Calculated properties

Formula; Space group; System; Functional; Valence band maximum below the vacuum level [eV]
Al4PAs3; P3m1; (11-20) surface, 7.9 Å film; r2SCAN+rVV10; 5.88